First-principles data

At the BEEF-vdW on rev-vdW-DF2 geometries level, an ordered monolayer of the carboxylic acid C7H6O2 (R-COOH → RCOO* + ½ H2, R = phenyl) on bare Pd(111) (5.09 molecules per nm², 2 per cell) (remark: not checked against measurements; r2SCAN+rVV10's magnetism here may be an artefact) shows a work function of the bare surface of 5.48 eV.
According to DD-PBE0, self-trapped holes (a peroxide at charge +2) in amorphous Ga-Zn oxide (Ga:Zn = 1:1) (within a few Å of a VBM O site (initial bond lengths: O–Ga 1.85 Å, O–Zn 1.92 and 2.04 Å), E_F = E_CBM, vs. defect-free film) (remark: a learned potential made the glass; not checked against measurements, and a related check on crystals missed; one site in one model) has a formation energy of the defect in the +2 charge state of 5.19 eV.
According to B3LYP-D4/C-PCM, the second intermediate in the aqueous cleavage of the Si-H bond of Si(SiH3)2(OH)-H (a cluster model of silicon) by OH⁻ (3 further explicit waters, etchant at 1 mol/L, associative path; at this point: with the bond broken and a new group on the center) has an internuclear distance of the scissile Si–H bond to the leaving group of 3.504 Å.
At the PBEsol on r2SCAN geometries level, K in solid solution in ZrSi2 (zirconium disilicide) [Cmcm] (rich limits from the elemental reference phases or the onset of spontaneous vacancy formation, neglecting secondary compound phases) (remark: the same calculation in r2SCAN missed its lab check) shows an equilibrium activation energy for diffusion by the Si vacancy mechanism, relative to its most stable site (Zr-rich limit) of 0.81 eV and a Q (V_Si mechanism, equilibrium, Si-rich, from the most stable site) of 3.52 eV.
According to PBE0-D3(BJ)//ωB97X-D3(BJ), gas-phase electron-impact dissociative ionization of SbCl3(THF) to SbCl2(THF)⁺ + Cl, with 2 electrons outgoing (thf: tetrahydrofuran) (remark: not checked against measurements) has a 0 K thermochemical threshold energy of 9.84 eV.
According to LAK on r2SCAN geometries, a Ga atom (bonded to 5 O; 3.78 Å from the defect) at an O vacancy holding one H (charge -1; as H on metal; the missing O was bonded to 3 Ga; nearest metals Ga at 1.8 Å, Ga at 1.8 Å, Ga at 2.6 Å, Ga at 3.4 Å and Ga at 3.5 Å) in amorphous In-Ga oxide (In:Ga = 1:5) (remark: such values missed their lab check; a learned potential made the glass; metals trap two of the electrons, and in HSE06 such forms are almost never as stable as charge +1; includes a lasting rearrangement of the glass) has a ⁷¹Ga quadrupole coupling C_Q (eQV_zz/h) of -16.8 MHz.
At the DD-r2SCAN level, lanthanum at the calcium position paired with lanthanum at the calcium position in CaF2 (calcium difluoride) [Fm-3m] (charge-state-specific ground-state geometry) (remark: the supercell may bias an open shell's anisotropy; not checked against measurements) shows a (dE_f/dε_∥)_min over orientations, (001) biaxial strain, tension positive, q = +1, E_F = E_VBM of -201 meV/%, a maximum dE_f/dε over defect orientations for biaxial tensile strain in the (001) plane, q = +1, E_F at the VBM of -151 meV/%, a strain derivative of the defect formation energy for uniaxial stress along [110] (tensile strain positive), charge state +1, E_F at the VBM, minimum over defect orientations of -58 meV/% and a maximum strain derivative of the defect formation energy over orientations, uniaxial tension along [110], charge state +1, Fermi level at the VBM of -26 meV/%.
According to r2SCAN+rVV10, a top Cd atom (originally bonded to 7 F) carrying 1 py (py = pyridine) on (111) surface of CdF2 (surface unit cell of 1.50 nm²) has a Bader charge on Cd of 1.48 e, a summed ligand Bader charge of 0.14 e, a displacement of the Cd atom toward the vacuum of 0.14 Å, a shortest Cd-surface bond distance, d_min of 2.31 Å and a N_b(Cd–surface), remaining of 7.
According to r2SCAN ΔSCF, Te on O's site in monoclinic ZrO2 [P21/c] (charge +2, on the O site with 3 Zr at 2.05 to 2.16 Å, atom: Zr with 6 O at 2.03 to 2.29 Å and 1 Te at 2.63 Å, 2.5 Å from the defect) (remark: such values missed their lab check, which had only other elements) has a Zr 3d initial-state CLS vs. defect-free bulk of 0.10 eV.
According to rev-vdW-DF2, the reaction Al(N(CH3)2)(Cp)* → Al(Cp)* + N(CH3)2* on Al/Cu-terminated η2-CuAl(001) (axes b < c < a) (remark: this method missed its lab check; no saddle was found on the path) has an E_max(proposed path) − E(adsorbed reactant) of 0.78 eV.
According to harmonic transition-state theory on RPBE//rev-vdW-DF2, the reaction NiCp(NO)* → Ni(cyclo[CCHCHCHCH])(NO)* + H* on Si-terminated NiSi2(111) precovered with 2.6 N(CH3)2 per nm² (1.15 nm² surface supercell) (remark: the barrier may be too low, as DFT didn't follow the whole path; may be too fast, as any rise to the separated fragments isn't counted; the reactant is unbound in this method, so this means little) has a 200 °C forward rate constant, log10(k/s⁻¹) of -5.5, a 300 °C forward rate constant, log10(k/s⁻¹) of -2.3 and a 400 °C forward rate constant, log10(k/s⁻¹) of -0.1.
At the rev-vdW-DF2//r2SCAN+rVV10 level, the removal of one surface atom as Ta(g) on Cl-adsorbed Ta(110) (θ = 1.1 Cl/nm², initially adsorbate-free surface) (surface unit cell of 0.92 nm²) (remark: not checked against measurements; an upper bound; r2SCAN+rVV10's magnetism here may be an artefact) shows a removal energy at the easiest site found, with any ligands taken from the surface of 9.47 eV.
According to DFT-r2SCAN, a missing carbon atom paired with sulfur at the carbon position in 4H-carborundum (4H polytype, charge +2, on the C site with 4 Si at 1.89 Å and the C site with 4 Si at 1.88 to 1.90 Å, atom: S with 4 Si at 2.17 to 2.39 Å, part of the defect) has a ground-state Bader charge of S of -1.53 e.
According to DFT-PBEsol, the band of the antisymmetric N-C stretch of CH bonded to two C and N (mixed with the rock of CH3 bonded to C; one mode per cell) at the reacting site after the step SiH3(NiPr2) → SiH3* + NiPr2* on Ru(0001) (clean) (1.0 nm² supercell) (remark: such values missed their lab check in r2SCAN+rVV10; the product may have lower forms) has a harmonic frequency of 944 cm⁻¹.
According to RPBE//rev-vdW-DF2, the elementary step CHOH* → CH* + OH* over Ir(111) in the presence of 5.8 preadsorbed CH3C species per nm² (1.03 nm² surface supercell) has an activation energy (E_a) relative to the adsorbed reactant state of 0.75 eV, an activation energy of the reverse reaction from the separately adsorbed products of 0.79 eV and a transition-state energy relative to that on the clean surface, both referenced to the gas phase of 0.58 eV.
According to rev-vdW-DF2//r2SCAN+rVV10, the reaction Ga(CH3)3(g) → Ga(CH3)2* + CH3* (dissociative adsorption; Ga(CH3)2 goes to the N atom and CH3 to the Ga atom) at two bonded surface atoms (bare Ga and bare N) on In0.25Ga0.75N(10-10) clean surface (surface cell area 1.39 nm²) (remark: r2SCAN+rVV10 missed its lab check on barriers; a barrierless path may exist; one random arrangement of the alloy; the saddle may be that of another motion) has an activation energy from the adsorbed state of 0.07 eV, a TS energy vs. separated reactants of -1.44 eV and a reverse barrier of 0.82 eV.
At the transition-state theory on HSE06-D3(BJ)//r2SCAN+rVV10 level, the reaction O-Co(C5H5)* + H2S → O-Co(SH)* + CpH (co-reactant's ligand exchange; following O-H* + CoCp2 → O-Co(C5H5)* + CpH; the grafted Co is bonded to one O and one OH of the surface) on SiO2(101) surface (α-cristobalite) bearing 4.9 OH/nm² as single silanols (surface cell area 1.63 nm²) (remark: r2SCAN+rVV10 missed its lab check on barriers; a higher saddle may lie on the way; a spin crossing wasn't calculated; its electronic state is in doubt; the reference surface isn't in its lowest form) shows a log₁₀ of the rate of crossing the barrier from the gas, per free site, in s⁻¹, at p = 1 Torr and T = 100 °C of -1.4, a log₁₀ of the rate of crossing the barrier from the gas, per free site, in s⁻¹, at p = 1 Torr and T = 200 °C of -0.9, a log₁₀ of the rate of crossing the barrier from the gas, per free site, in s⁻¹, at p = 1 Torr and T = 300 °C of -0.5 and a log₁₀ of the rate of crossing the barrier from the gas, per free site, in s⁻¹, at p = 1 Torr and T = 400 °C of -0.2.
According to PBEsol ΔSCF on r2SCAN geometries, titanium at the molybdenum position paired with nitrogen at the sulfur position in 2H-molybdenum(IV) sulfide [P6_3/mmc] (2H polytype, at the measured lattice, charge -1, atom: N with 1 Ti at 1.97 Å and 2 Mo at 1.98 Å, part of the defect) (remark: such values missed their lab check) has a N 1s XPS chemical shift vs. N on the S site (q = -1) of -0.09 eV.
At the ωB97M-V//r2SCAN+rVV10 level, atomic N adsorbed on bare diamond(100), with symmetric dimers (2×1) (at an adsorbate coverage of 0.99 per square nanometre) (remark: the same calculation in r2SCAN+rVV10 missed its lab check) shows an E_slab+ads − E_slab − E_ads,free of -3.81 eV and an adsorption energy with respect to 1/2 N2(g) of 1.20 eV.
At the RPBE on rescaled r2SCAN geometries level, N bound to the Si vacancy in WSi2 (tungsten silicide) [I4/mmm] (remark: not checked against measurements) shows a log10 of the vacancy concentration per host atom required to trap 50% of the N at 100 °C of -19.9, a log10 of the vacancy concentration per host atom required to trap 50% of the N at 400 °C of -11.1 and a log10 of the vacancy concentration per host atom required to trap 50% of the N at 800 °C of -7.1.
At the r2SCAN+rVV10 level, the reaction O-H* + VO(OiPr)3 → O-VO(OiPr)2* + iPrOH (first ligand exchange) on hydroxylated monoclinic HfO2(-111), with 2.3 terminal OH and 2.3 bridging OH per nm² (1.31 nm² cell) (remark: this method missed its lab check on barriers; includes a rearrangement after desorption) shows an overall activation energy, largest rise from any state to a later one, with desorption included of 0.46 eV.
At the DFT-r2SCAN level, an O atom (bonded to 3 In and 1 Ga; 3.12 Å from the defect) at an O vacancy holding one H (charge -1; as H on metal; the missing O was bonded to 1 In, 1 Ga and 1 Zn; nearest metals In at 1.8 Å, Zn at 2.1 Å, Ga at 2.3 Å, In at 3.2 Å and In at 3.3 Å) in a-InGaZnO (In:Ga:Zn = 2:3:1) (remark: such values missed their lab check; a learned potential made the glass; it may ionize in a larger cell; metals trap two of the electrons, and in HSE06 such forms are almost never as stable as charge +1; includes a lasting rearrangement of the glass) shows a nuclear quadrupole coupling constant C_Q of ¹⁷O of 2.70 MHz and a quadrupolar asymmetry of 0.48.
At the r2SCAN+rVV10 level, a surface Zn atom (bonded to 2 O and 3 F; 2.5 Å below the adsorbate-free surface's top heavy atom) beside reacted InMe3 (split into C2H6In (on F and O) and CH3 (on Zn)) on fluorinated wurtzite ZnO(10-10), with 11.9 F per nm² (coverage 0.75 per nm²) (remark: the surface is metastable, as it has a lower form; other products may be lower) shows a min. Zn-O bond distance of 1.94 Å, a maximum Zn–O bond length of 2.07 Å, a min. Zn-F bond distance of 2.01 Å and a maximum Zn–F bond length of 2.07 Å.
According to rev-vdW-DF2, subsurface interstitial B under the Si-terminated hexagonal MoSi2(10-11) surface (1.4 B atoms/nm², most stable site up to 2.15 Å deep) has a maximum atomic displacement d_max in the host of 0.48 Å and a strain energy in the host matrix of 1.21 eV.